{"compound": "I4/mmm Th2N2Te(103) on Pm-3m BaSnO3(110)", "method": "r2SCAN+rVV10", "work per unit area to separate the interface into two free surfaces [J/m²]": 1.69, "closest atomic contact across the interface [Å]": 2.13, "interfacial dipole energy [eV]": -0.354}
{"compound": "CrY on amorphous HfO2", "method": "DFT-r2SCAN", "remark": "a learned potential made the glass", "vacuum work function of the electrode cleaved from the insulator [eV]": 3.01, "unrelaxed W_sep [J/m²]": 3.73}
{"compound": "Al0.1875Ga0.8125N/Al0.25Ga0.75N on Al0.1875Ga0.8125N(10−10)", "method": "HSE06 + SOC", "remark": "this method failed a lab check: barrier for holes", "VBM of Al₀.₁₈₇₅Ga₀.₈₁₂₅N relative to Al₀.₂₅Ga₀.₇₅N [eV]": 0.0578}
{"compound": "CsBr(100)/Si(100) junction", "method": "r2SCAN+rVV10 with HSE06 band edges", "VBM of CsBr relative to Si [eV]": -3.12, "CBM of CsBr relative to Si [eV]": 1.33}
{"compound": "I41/amd In2S3(001) on Fm-3m CdO(100)", "method": "r2SCAN+rVV10 with HSE06 band edges", "VBM of In₂S₃ relative to CdO [eV]": 0.397, "CBM of In₂S₃ relative to CdO [eV]": 1.45}
{"compound": "Cu(111) deposited on MgGeAs₂(001)", "method": "r2SCAN+rVV10", "closest atomic contact across the interface [Å]": 2.30, "interfacial dipole energy [eV]": 0.241}
{"compound": "MgS0.625Se0.125Te0.25/InP on InP(110)", "method": "HSE06 + SOC", "remark": "this method failed a lab check: barrier for electrons", "CBM of InP relative to MgS₀.₆₂₅Se₀.₁₂₅Te₀.₂₅ [eV]": -0.821}
{"compound": "HfSiO₄(101)/Si(110) junction, coincidence cell 2", "method": "r2SCAN+rVV10 with HSE06 band edges", "VBM of HfSiO₄ relative to Si [eV]": -2.97, "CBM of HfSiO₄ relative to Si [eV]": 3.21}
{"compound": "Al(100) deposited on MnPt(001), coincidence cell 4", "method": "r2SCAN+rVV10", "work per unit area to separate the interface into two free surfaces [J/m²]": 4.29, "closest atomic contact across the interface [Å]": 2.38, "contact potential across the interface [eV]": -0.781}
{"compound": "P3121 Te(10-10) on P4/nmm LaSF(001)", "method": "r2SCAN+rVV10", "work per unit area to separate the interface into two free surfaces [J/m²]": 0.307, "closest atomic contact across the interface [Å]": 3.17, "interfacial dipole energy [eV]": -0.197}
{"compound": "P63/mmc PdTe(10-10) on P-4m2 AlGaAs2(100) [zincblende (110)]", "method": "r2SCAN+rVV10", "closest atomic contact across the interface [Å]": 2.55, "interfacial dipole energy [eV]": 0.101}
{"compound": "Fm-3m Pt(100) on Pnma SrCaSn(100), fit 3", "method": "r2SCAN+rVV10 with HSE06 band edges", "remark": "this method failed a lab check: a barrier's change between two metals on one substrate", "Schottky barrier height for electrons [eV]": 0.0107, "Schottky barrier height for holes [eV]": 0.608}